Simulation summary

compound & space group & system & method & remark & result \\
\hline
NbAl$_3$ & I4/mmm, tetragonal & D0₂₂ type, tensile loading along [100] superimposed on 2 GPa hydrostatic tension held fixed, remaining stresses relaxed, stress and strain referred to the hydrostatically stretched state & RPBE & not checked against measurements; in r2SCAN an instability sets in before the peak & ideal tensile strength σ$_{ideal}$ at the first Cauchy stress maximum 19.5 GPa; engineering tensile strain at peak stress 15 % \\
ZnS & F$\bar{4}$3m, cubic & [100] tensile deformation with full transverse and shear relaxation & RPBE & the same calculation in r2SCAN missed its lab check; in r2SCAN an instability sets in before the peak & ideal tensile strength σ$_{ideal}$ at the first Cauchy stress maximum 25.0 GPa \\
Rh & Fm-3m & in tension along [221], other stresses relaxed & r²SCAN & this method missed its lab check; in r2SCAN an instability sets in before the peak & ideal tensile strength σ$_{ideal}$ at the first Cauchy stress maximum 23.5 GPa; ratio of theoretical strength to Young's modulus (σ$_{th}$/E) 0.051 \\
Ti$_2$AlC & P6$_3$/mmc, hexagonal & Mn+1AXn (MAX) phase, pulled along [10$\bar{1}$0], remaining stress components fully relaxed & r²SCAN & this method missed its lab check; in r2SCAN an instability sets in before the peak & ideal tensile strength σ$_{ideal}$ at the first Cauchy stress maximum 30.3 GPa; ratio of theoretical strength to Young's modulus (σ$_{th}$/E) 0.100 \\
RuO$_2$ & P4$_2$/mnm, tetragonal & rutile-type, pulled along [001] with all other stress components at zero & PBEsol & the same calculation in r2SCAN missed its lab check; in r2SCAN an instability sets in before the peak & ideal tensile strength σ$_{ideal}$ at the first Cauchy stress maximum 58.5 GPa \\
Ge & Fd$\bar{3}$m, cubic & ordered In-for-Ge substitution (1 per 16 Ge sites), neutral Ge$_{15}$In supercell, space group F$\bar{4}$3m, uniaxial tension along [111], all other stress components relaxed & r²SCAN & not checked against measurements; earlier instabilities weren't tested & ideal tensile strength σ$_{ideal}$ at the first Cauchy stress maximum 12.8 GPa; engineering tensile strain at peak stress 17.5 %; change in ideal tensile strength relative to the pure host -12.1 % \\
Pd2Si & P-62m & Fe2P-type structure, in tension along [2-1-10], other stresses relaxed & PBEsol & the same calculation in r2SCAN missed its lab check & ideal tensile strength σ$_{ideal}$ at the first Cauchy stress maximum 6.94 GPa \\